Computed values

compound  symmetry  lab value  method  remark  E$_f$ [eV atom⁻¹]
Ti5GaAl4  P4/mmm  -  PET-MAD-S 1.6 (machine-learned potential)  -  -0.5
BaAuGa$_3$  I4mm  -  optB86b-vdW  -  -0.6
KPN2  Fd-3m  -  RPA@r²SCAN  -  -0.5
Nb$_2$VMn$_3$Al$_6$  Imm2  -  MACE-MPA-0 (machine-learned potential)  -  -0.2
BaIn2TeSe3  C2  -  HSE  -  -1.1
NiPtB2  Pmn2_1  -  optB86b-vdW  -  -0.1
SrAlGaPo4  I222  -  r²SCAN  -  -0.7
TaNb$_3$Ti$_2$C$_3$  P3m1  -  r²SCAN+rVV10+SOC  -  -0.7
Cd$_3$Zn$_2$Se$_3$STe  Cm  -  r²SCAN  -  -0.7
Zr$_3$Pb  P6$_3$/mmc  -  HSE  -  -0.2
Ba2FeTaO6  Fm-3m  -  HSE  not the ground state  -2.8
Be$_3$CdZn$_3$Te$_7$  R3m  -  r²SCAN  -  -0.5
Cs$_2$AuInH$_6$  Cm  -  rMS-RPBEl  doubtful: it includes the strain energy of another functional's geometry  -0.1
LiNbCu$_4$  F$\bar{4}$3m  -  r²SCAN  -  0.1
Ag$_4$Ge$_2$S$_2$Te$_3$Se  P1  -  PET-OMat-S (machine-learned potential)  -  -0.1
copper indium telluride (CuInTe$_2$)  I$\bar{4}$2d  formation enthalpy -107.1 kJ/mol  r²SCAN  -  -0.4
BiSbNb2O8  P-1  -  r²SCAN  -  -2.3
Sr2PbSnO6  P21/c  -  r²SCAN  -  -2.2
SnCO$_2$Cl  C2/m  -  r²SCAN+rVV10  -  -1.3
Sc$_5$AlN$_6$  P2/m  -  GGA-PBEsol  -  -1.9
Ti3RuAg4  P4/mmm  -  GGA-PBEsol  -  -0.1
Ag2BeGeO4  I-4  -  r²SCAN+D3(BJ)-ATM  -  -1.5
CsLaPbF$_6$  P3  -  LDA  doubtful: it includes the strain energy of another functional's geometry  -3.4
barium arsenide (Ba$_3$As$_2$)  P$\bar{3}$m1  -  PBEsol+D3  doubtful: it includes the strain energy of another functional's geometry  -1.2